{"formula": "NiSr₃O₄", "sg": "Pm3̄m, No. 221", "xc": "PBEsol+U", "remark": "not the ground state", "magnetic moment [μB/atom]": 0.25}
{"formula": "Mn₂La₂O₅", "sg": "Pbam, No. 55", "xc": "PBEsol+DMFT", "largest screened d-shell local moment in the paramagnetic phase [μ_B]": 4.612, "largest instantaneous d-shell moment m_inst [μ_B]": 4.656}
{"formula": "Sc2InSbO6", "sg": "R3", "case": "on the lattice of Sc2BiSbO6", "xc": "GGA-PBEsol", "c33 [GPa]": 113.0, "c44 [GPa]": 39.17, "Poisson's ratio ν_H in the Hill approximation": 0.222, "polycrystalline longitudinal sound velocity [km s⁻¹]": 5.088, "polycrystalline transverse sound velocity [km s⁻¹]": 3.042, "Debye temperature from elastic constants [K]": 418.9}
{"formula": "CaMoF6", "sg": "Fm-3m", "xc": "r²SCAN", "magnetic moment [μB/atom]": 0.25}
{"formula": "Zn₃CdSe₂Te₂", "sg": "Pmm2, No. 25", "xc": "r²SCAN", "lowest zone-center optical phonon frequency (negative if imaginary) [cm^-1]": 39.85}
{"formula": "In₂Ge₂Te₇", "sg": "Fd3̄m, No. 227", "xc": "GGA-PBEsol", "average DOS within approximately ±0.4 eV of the Fermi level [states/eV per atom]": 0.800}
{"formula": "Al₅Ni₄Pt", "sg": "P4/m, No. 83", "xc": "PBEsol+DMFT", "largest screened d-shell local moment in the paramagnetic phase [μ_B]": 0.037, "largest instantaneous d-shell moment m_inst [μ_B]": 0.927, "quasi-particle mass in units of the bare band mass": 1.127}
{"formula": "C₆H₄ClNO₂", "sg": "P1̄, No. 2", "case": "under 1.5 GPa pressure", "xc": "LDA", "hole conductivity effective mass (directional harmonic mean) [mₑ]": 1.976}
{"formula": "C₄H₁₀F₄PbS₂", "sg": "P2₁/c, No. 14", "xc": "r²SCAN+rVV10+SOC", "computed direct band gap [eV]": 2.991}
{"formula": "Au₂Pd₁₀SeS", "sg": "I4/mmm, No. 139", "case": "uniaxial strain ε = +1% along [001]", "xc": "vdW-DF2", "average DOS within approximately ±0.4 eV of the Fermi level [states/eV per atom]": 0.638}
{"formula": "PdTa₃", "sg": "Cmmm, No. 65", "case": "under 8 GPa pressure", "xc": "MGGAC", "average DOS within approximately ±0.2 eV of the Fermi level [states/eV per atom]": 0.913, "average band velocity magnitude at E_F [10⁵ m/s]": 4.135}
{"formula": "Na₆Si₂O₇ (sodium pyrosilicate)", "sg": "P2/c, No. 13", "xc": "r²SCAN", "conduction-band effective mass [mₑ]": 0.49}
{"formula": "TiZrTe₄", "sg": "P2/m, No. 10", "xc": "r²SCAN+D3(BJ)", "V/N [Å^3/atom]": 28.8}
{"formula": "Ni₃Mg₃P₄", "sg": "P4̄3m, No. 215", "xc": "MACE-MPA-0 (machine-learned potential)", "lowest zone-center optical phonon frequency (negative if imaginary) [cm^-1]": 89.05}
{"formula": "TaRuGe", "sg": "P-6m2", "xc": "GGA-PBEsol", "average DOS within approximately ±0.2 eV of the Fermi level [states/eV per atom]": 0.485, "average band velocity magnitude at E_F [10⁵ m/s]": 5.987, "Hill-averaged shear modulus G_H [GPa]": 95.17, "Hill-averaged Young's modulus [GPa]": 252.1, "c11 [GPa]": 422.1, "c12 [GPa]": 236.4}
{"formula": "WPdS₂Se₂", "sg": "P3̄m1, No. 164", "xc": "r²SCAN+rVV10", "mass per unit volume [g/cm³]": 7.176, "mean nearest-neighbour (NN) spacing [Å]": 2.465, "lattice parameter a [Å]": 3.434, "lattice constant c [Å]": 11.61, "avg. NN distance at the Pd site (6 neighbors) [Å]": 2.373}
{"formula": "NiCo₃Ge₄", "sg": "C2/m, No. 12", "xc": "HSE06", "ΔH_f [eV/atom]": -0.02}
{"formula": "Na₃Cl₂Br", "sg": "P3̄m1, No. 164", "xc": "HSE06@PBE", "computed direct band gap [eV]": 5.452}
{"formula": "Li4CrFe3O8", "sg": "P2/m", "case": "-2.4% biaxial strain in the (001) plane, other dimensions held", "xc": "r²SCAN", "magnetic moment [μB/atom]": 1.12}
{"formula": "PtSrF₆", "sg": "Fm3̄m, No. 225", "case": "ε_biax = +1.5% in the (001) plane", "xc": "LDA", "remark": "doubtful", "hole conductivity effective mass (directional harmonic mean) [mₑ]": 6.121}
{"formula": "Al₇MgCaSr", "sg": "P4̄m2, No. 115", "case": "under 6 GPa pressure", "xc": "GGA-PBEsol", "average DOS within approximately ±0.4 eV of the Fermi level [states/eV per atom]": 0.264}
{"formula": "Cu₂Pd₄YSi", "sg": "R3̄m, No. 166", "case": "(0001) in-plane biaxial strain of +1.5%, no out-of-plane cell relaxation", "xc": "r²SCAN+D3(BJ)-ATM+SOC", "average DOS within approximately ±0.2 eV of the Fermi level [states/eV per atom]": 0.447, "energy difference ΔE with respect to the unstrained lattice [meV/atom]": 7.076, "mean in-plane normal stress in the tension-positive convention [GPa]": 4.845}
{"formula": "SnSi₅", "sg": "C222, No. 21", "xc": "GFN1-xTB (tight binding)", "Debye temperature from elastic constants [K]": 400.1}
{"formula": "SnGe₇Se₄Te₄", "sg": "Pm, No. 6", "xc": "HSE06", "computed VBM–CBM gap [eV]": 0.86}
{"formula": "GaScGe", "sg": "Cmcm, No. 63", "xc": "r²SCAN", "average DOS within approximately ±0.2 eV of the Fermi level [states/eV per atom]": 0.346}
{"formula": "GeCl₂F₃I", "sg": "Cmce, No. 64", "case": "under 0.5 GPa pressure", "xc": "r²SCAN+D3(BJ)", "hole conductivity effective mass (directional harmonic mean) [mₑ]": 1.350}
{"formula": "Li₈Ge", "sg": "I4/mmm, No. 139", "xc": "vdW-DF-C09", "computed VBM–CBM gap [eV]": 0.00}
{"formula": "GeSiO4", "sg": "P1", "xc": "r²SCAN", "mass per unit volume [g/cm³]": 2.465, "mean nearest-neighbour (NN) spacing [Å]": 1.645}
{"formula": "ZnMgSSe", "sg": "R3m, No. 160", "case": "ε_biax = -2% in the (101̄0) plane", "xc": "GGA-PBEsol", "lattice strain perpendicular to the (101̄0) planes [%]": 1.939}
{"formula": "Pb₂CdBeAs₄", "sg": "I4̄, No. 82", "xc": "r²SCAN", "V/N [Å^3/atom]": 26.5}
{"formula": "Ga2Al3B3P8", "sg": "P-6m2", "xc": "rev-vdW-DF2", "V/N [Å^3/atom]": 17.1}
{"formula": "Al₃Sc₂BN₆", "sg": "R3, No. 146", "xc": "GGA-PBEsol", "conduction-band effective mass [mₑ]": 2.21}